Simulation summary

When ZrHf3O8 in Amm2 (uniaxial strain ∥ [001]: +1%) is calculated with r2SCAN meta-GGA, the distance from zirconium to the furthest atom in its first coordination sphere is 2.068 Å and the ⟨ε_⊥⟩ is -0.102 %.
When Zr3HfO8 in Pmm2 (under biaxial strain of +3% in the (001) plane) is calculated with DFT (PBE), the distance from zirconium to the furthest atom in its first coordination sphere is 2.112 Å and the out-of-plane strain normal to (001) is -1.032 %.
We ran r2SCAN meta-GGA on Ti3ZrSr4O12 in Pmmm and found that its distance from zirconium to the furthest atom in its first coordination sphere is 2.075 Å.
When ZrCu in Cm (under biaxial strain of +1% in the (100) plane) is calculated with DFT (PBE), the distance from zirconium to the furthest atom in its first coordination sphere is 3.418 Å.
We ran r2SCAN meta-GGA on ZrHfO4 in Pc (under biaxial strain of +1.6% in the (001) plane) and found that its distance from zirconium to the furthest atom in its first coordination sphere is 2.279 Å and its out-of-plane strain normal to (001) is -1.057 %.
We ran DFT (PBEsol) on ZrVSe4 in Pc (+1.6% biaxial strain in the (001) plane) and found that its distance from zirconium to the furthest atom in its first coordination sphere is 2.786 Å and its out-of-plane strain normal to (001) is -1.671 %.
When Zr2PbBaO6 in Pmm2 (uniaxial strain ∥ [001]: -0.8%) is calculated with DFT (PBEsol), the distance from zirconium to the furthest atom in its first coordination sphere is 2.162 Å and the ⟨ε_⊥⟩ is 0.213 %.
We ran DFT (PBE) on ZrPbO3 in Amm2 (under biaxial strain of -2.4% in the (001) plane) and found that its distance from zirconium to the furthest atom in its first coordination sphere is 2.258 Å and its out-of-plane strain normal to (001) is 2.328 %.
We ran r2SCAN meta-GGA on Zr3HfN4 in C2/m (uniaxial strain ∥ [010]: +2.4%) and found that its distance from zirconium to the furthest atom in its first coordination sphere is 2.337 Å and its ⟨ε_⊥⟩ is -0.641 %.
When ZrHf3N2 in Amm2 (at 15 gigapascals) is calculated with r2SCAN meta-GGA, the distance from zirconium to the furthest atom in its first coordination sphere is 2.233 Å and the dilatation ΔV/V is -6.281 %.
We ran DFT (PBE) on Zr3HfS8 in P1 and found that its distance from zirconium to the furthest atom in its first coordination sphere is 2.728 Å.
When HfZrN2 in C2/m (-3.6% uniaxial strain along [010]) is calculated with DFT (PBE), the distance from zirconium to the furthest atom in its first coordination sphere is 2.313 Å and the ⟨ε_⊥⟩ is 1.005 %.
When Co5RuZrGe6 in Cmm2 (under biaxial strain of -1.5% in the (010) plane) is calculated with DFT (PBEsol), the distance from zirconium to the furthest atom in its first coordination sphere is 3.219 Å and the out-of-plane strain normal to (010) is 1.148 %.
We ran DFT (PBE) on Zr3HfC4 in C2/m (under biaxial strain of -1.5% in the (010) plane) and found that its distance from zirconium to the furthest atom in its first coordination sphere is 2.349 Å and its out-of-plane strain normal to (010) is 0.817 %.
We ran DFT (PBEsol) on Hf2ZrTiO8 in Cmmm (+2.4% biaxial strain in the (010) plane) and found that its distance from zirconium to the furthest atom in its first coordination sphere is 2.149 Å and its out-of-plane strain normal to (010) is -1.020 %.
When HfZrTi2N4 in Cmmm (+4.5% biaxial strain in the (001) plane) is calculated with r2SCAN meta-GGA, the distance from zirconium to the furthest atom in its first coordination sphere is 2.336 Å and the out-of-plane strain normal to (001) is -2.582 %.